DFT results

crystal & space group & functional & formation energy [eV/atom] \\
\hline
Ti4AlAsN2 & P-6m2 & PET-MAD-S 1.6 (machine-learned potential) & -1.36 \\